DFT results

MgLuIn$_{3}$Tl$_{3}$ (P$\bar{4}$m2), +1% biaxial strain in the (001) plane; DFT-PBEsol; V/N 24.7 Å^3/atom
AuZn2InSe4 (I-42m); PET-OMAD-S (machine-learned potential); V/N 24.6 Å^3/atom